rev-vdW-DF2//r2SCAN+rVV10 predicts that the etch step (*Si)(*SiF)SiF2 + HF(g) → (*SiF)SiF3 + *SiH (HF breaking the Si-Si back bond; once the site has reacted with 1 F2) on F-terminated Si(110) (one F per surface Si atom) (cell area 1.25 nm²) (remark: not checked against measurements) has an energy change on adsorption of the intact reactant (negative if bound) of -0.26 eV and an energy change on forming the product from the separated reactants of -1.87 eV. HSE06-D3(BJ)//r2SCAN+rVV10 predicts that the reaction O-Hf(C5H5)(NMe2)(OH)* + H2O → O-Hf(C5H5)(OH)2* + HNMe2 (co-reactant's ligand exchange; following O-H* + HfCp(NMe2)3 → O-Hf(C5H5)(NMe2)2* + HNMe2 and then O-Hf(C5H5)(NMe2)2* + H2O → O-Hf(C5H5)(NMe2)(OH)* + HNMe2; the grafted Hf is bonded to one O of the surface) on silanol-terminated SiO2(101) in the α-cristobalite structure, αOH = 4.9 OH/nm² (single silanols only) (1.63 nm² supercell) (remark: not checked against measurements) has an energy of adsorption before reaction, with negative values for bound states of -0.71 eV, a reaction energy ΔE, separated reactants → separated products of -0.54 eV, a pre-desorption reaction energy, from separated reactants to adsorbed products of -1.28 eV and an energy of desorption of the gaseous product of 0.74 eV. HSE06-D3(BJ)//r2SCAN+rVV10 gives the ligand transfer F* + SiCl2(CH3)2 → Cl* + SiFCl(CH3)2, which hands Cl to a top Zr atom (originally bonded to 6 F) on β-ZrF4(100) slab (1.54 nm² supercell) (remark: not checked against measurements) an energy of adsorption before the reaction step (negative if bound) of -0.85 eV, an overall reaction energy, separated reactants to separated products of -0.20 eV, an energy of the adsorbed product state with respect to the separated reactants of -0.86 eV and a ΔE_des of the gaseous product of 0.67 eV. rev-vdW-DF2//r2SCAN+rVV10 gives the reaction SiH2(g) + Cl* → SiH2Cl* (insertion in a surface bond) at a surface Ge atom next to Ge on Cl-terminated Si(001)-(2×1) (2.36 nm² supercell) (remark: not checked against measurements; a structure isn't fully relaxed) an energy of adsorption before reaction, with negative values for bound states of -1.79 eV and an E(product) − E(separated reactants) of -3.03 eV. HSE06-D3(BJ)//r2SCAN+rVV10 predicts that the reaction N-H* + SiPh(OMe)3 → N-SiPh(OMe)2* + MeOH (first ligand exchange) on β-Si3N4(0001) with mixed NH2 (6.0 per nm²) and NH (6.0 per nm²) termination (1.50 nm² supercell) (remark: not checked against measurements) has an energy of adsorption before reaction, with negative values for bound states of -0.83 eV, a reaction energy ΔE, separated reactants → separated products of -0.35 eV, a ΔE_rxn from the separated reactants to the separated products, at the most favourable site found of -0.41 eV, a pre-desorption reaction energy, from separated reactants to adsorbed products of -0.81 eV and an energy of desorption of the gaseous product of 0.45 eV. RPBE//r2SCAN+rVV10 predicts that the reaction BH3(g) → BH2* + H* (dissociative adsorption) at the two atoms of one dimer (bare Si and bare Si) on clean Si(001)-2×1, with one C atom just under the site (2.36 nm² cell) (remark: not checked against measurements) has an energy of adsorption before reaction, with negative values for bound states of -1.80 eV and an E(product) − E(separated reactants) of -1.76 eV.